First-principles data

When B on C's site with added H near the interface of SiO2 on the polar faces of 4H-SiC (3.8 Å into the 4H-SiC from interface 1, the Si face, (0001), of 4H-SiC against SiO2) is calculated with DFT (r2SCAN) (remark: one site in one model; not checked against measurements), the energy change on passivation with the atomic chemical potential set by H2 molecules and the Fermi level at the center of the 4H-SiC bandgap (negative if energy is released) is 0.63 eV.

We ran HSE06 on r2SCAN geometries on an O atom (bonded to 1 In and 2 Ga; 3.91 Å from the defect) at interstitial H (charge -1; as a hydroxyl; nearest metals In at 2.6 Å, Ga at 2.8 Å, In at 2.9 Å, Ga at 3.0 Å and In at 3.1 Å) in amorphous In-Ga-Zn oxide (In:Ga:Zn = 2:3:1) (remark: such values missed their lab check; a learned potential made the glass; metals trap two of the electrons, and in HSE06 such forms are almost never as stable as charge +1; includes a lasting rearrangement of the glass) and found that its ¹⁷O quadrupolar coupling constant C_Q is 4.23 MHz.

When gaseous TaF3(NH2) (name: amidotrifluorotantalum) is calculated with G0W0@ωB97X-D3(BJ)//ωB97X-D3(BJ) (remark: not checked against measurements), the electron binding energy of occupied level 1, numbered downward from the highest with degenerate levels taken together is 7.7 eV, the electron binding energy of occupied level 2, numbered downward from the highest with degenerate levels taken together is 11.0 eV, the electron binding energy of occupied level 3, numbered downward from the highest with degenerate levels taken together is 14.4 eV, the electron binding energy of occupied level 4, numbered downward from the highest with degenerate levels taken together is 14.8 eV, the electron binding energy of occupied level 5, numbered downward from the highest with degenerate levels taken together is 15.1 eV and the electron binding energy of occupied level 6, numbered downward from the highest with degenerate levels taken together is 15.7 eV.

We ran r2SCAN on r2SCAN+rVV10 geometries on a C atom (in C11H10Co2O5; bonded to O and Co; one of 3 alike) of the adsorbed product of the step CCTBA → CO* + C11H10Co2O5* (CCTBA dissociates at its Co-C bond) on clean Ir(111) surface (coverage 0.98 × 10¹⁴ cm⁻²) (remark: the product may have lower forms) and found that its ground-state Bader charge of C is 1.03 e and its initial-state C 1s CLS range over like atoms (max − min) is 0.24 eV.

We ran DD-PBE0 on HSE06 geometries on Ni incorporated on the Hf sublattice (Ni_Hf) in zircon-type HfSiO4 (charge 0, spin 1, about C1 symmetry, nucleus: Ni with 6 O at 2.02 to 2.21 Å, part of the defect and with the most spin) (remark: not checked against measurements) and found that its nuclear quadrupole coupling constant e²qQ/h of ⁶¹Ni is 8.69 MHz.

When Fe on Mg's site in MgO in Fm-3m (net spin 5 μB at charge +1 and 4 μB at charge 0) is calculated with HISS (remark: such values missed their lab check), the 0 K emission peak width (FWHM) for capture of a VBM hole by the 0 charge state is 0.75 eV.

We ran r2SCAN+rVV10 on rev-vdW-DF2 geometries on an ordered monolayer of the sulfonic acid C10H5F17O3S (R-SO3H → RSO3* + ½ H2, R = 1H,1H,2H,2H-perfluorodecyl) on bare Mo(110) surface (areal density 3.58 nm⁻², 1-molecule supercell) (remark: not checked against measurements) and found that its monolayer formation energy per molecule from the uncoated substrate and the vapor (negative values favorable) is -3.44 eV and its work function Φ of the uncoated substrate is 4.76 eV.

When the reaction O-H* + O-Al(OMe)2* → (O)2Al(OMe)* + MeOH (later ligand exchange; following O-H* + Al(OMe)3 → O-Al(OMe)2* + MeOH; the grafted Al is bonded to one O and one OH of the surface) on amorphous SiO2 surface with 4.1 OH groups per square nanometer (cell area 1.45 nm²) is calculated with r2SCAN+rVV10 (remark: one patch of a glass that a learned potential made; charges from the smooth valence density), the transition-state Bader charge of the reacting aluminum atom is 2.48 e.

When a shorted capacitor of polar (Pca21) Hf0.5Zr0.5O2 (001) between RuAl(110) electrodes (8 cation planes thick, ordered alloy, CsCl-type RuAl strained to fit the film, abrupt single-domain model, polarization counted from cubic fluorite, with 1/2 H added for each outermost cation at its top interface, polarized away from the top interface, planes counted from the interface that the polarization points away from) is calculated with r2SCAN+rVV10 (remark: not checked against measurements), the average cation Bader charge in cation layer 1 is 2.52 e, the average cation Bader charge in cation layer 2 is 2.67 e, the average cation Bader charge in cation layer 3 is 2.67 e, the average cation Bader charge in cation layer 4 is 2.67 e, the average cation Bader charge in cation layer 5 is 2.67 e and the average cation Bader charge in cation layer 6 is 2.67 e.

We ran HSE06 (relaxed in HSE06) + transition-state theory with r2SCAN prefactors on H_i defect in amorphous Sn-Zn oxide, cation ratio Sn:Zn = 1:1 (155-atom model no. 6) (remark: a learned potential made the glass; the activation energy is too high, to judge by measurements on In-Ga-Zn oxides) and found that its E_a of defect diffusion in charge state +1, 100–400 °C is 1.13 eV and its log₁₀(D₀ / cm² s⁻¹) for charge state +1, 100–400 °C is -1.2.

When an N atom (in C8H25HfN4; bonded to 2 C and Hf; one of 3 alike) of reacted Hf(NMe2)4 (turned into C8H25HfN4 (with H from the slab, on F)) on GaN(10-10), with one F on each top Ga and one H on each top N (coverage 1.01 × 10¹⁴ cm⁻²) is calculated with r2SCAN+rVV10 (remark: other products may be lower), the N-C bond distance is 1.45 Å, the N-Hf bond distance is 2.04 Å and the height h above the top non-H atom of the adsorbate-free slab is 3.2 Å.

When an unsupported (0001) film with a thickness of 1.3 nm, made of TaN in P-6m2, no. 187 (conduction along [11-20] at 300 K, ordered array of 6.7 nitrogen adatoms per nm² on the upper face of 9 atomic layers ending in tantalum on both sides) is calculated with PBEsol on rescaled r2SCAN geometries (remark: not checked against measurements; a slightly lower magnetic state may exist), the ballistic-limit G/W (chemical potential shift Δμ = -0.2 eV) is 9.21 G₀/nm, the ballistic-limit G/W (chemical potential shift Δμ = -0.1 eV) is 8.83 G₀/nm, the ballistic-limit G/W (chemical potential shift Δμ = +0.1 eV) is 7.04 G₀/nm and the ballistic-limit G/W (chemical potential shift Δμ = +0.2 eV) is 6.69 G₀/nm.

When an O atom (bonded to 4 In at 2.11 to 2.26 Å) in a-InZnO (In:Zn = 2:1) (quenched sample no. 5, free of defects) is calculated with HSE06 on r2SCAN geometries (remark: such values missed their lab check; a learned potential made the glass), the ¹⁷O quadrupolar coupling constant C_Q is 1.59 MHz.

When the metal atom (of those within 4 Å) whose 1s level changes most at an O vacancy (charge +2) in amorphous indium gallium zinc oxide with an atomic ratio of In:Ga:Zn = 3:1:1 is calculated with LAK ΔSCF on r2SCAN geometries (remark: not checked against measurements; a learned potential made the glass; some sites aren't minima in HSE06; some sites include a lasting rearrangement of the glass), the 1σ spread of the In 3d core-level binding-energy shift over 23 sites where that atom is In is 0.29 eV.

When a rutile TiO2/HfO2 (101) superlattice (1 cation layers alternating with 3, unstressed Pc phase, parent rutile axes) is calculated with r2SCAN+rVV10 (remark: not checked against measurements; the cell is polar, so this may be a frozen ferroelectric's response; undoped rutile TiO2 comes out much too soft), the ionic polarization P_ion (nominal charges) is 8.2 μC/cm².

When the La-Hf pair (La_Zr–Hf_Zr) in monoclinic ZrO2 in P21/c, no. 14 (charge 0, spin 1/2, about C1 symmetry, nucleus: Zr with 7 O at 2.01 to 2.35 Å, 2.12 Å from the atom with the most spin) is calculated with hybrid DFT (HSE06) (remark: a lower, rearranged state exists; the isotropic part is numerically unsure by about 3 MHz; the isotropic part lacks core polarization), the a_iso(⁹¹Zr) is 15.6 MHz.